Task: estimate the r2SCAN result for Mn2Th3Ge2O4 (I4/mmm, no. 139).
Answer: density 9.10 g/cm³, energy above competing phases -8 meV/atom, cohesive energy 6.49 eV/atom and states at Fermi level 0.02 per eV per atom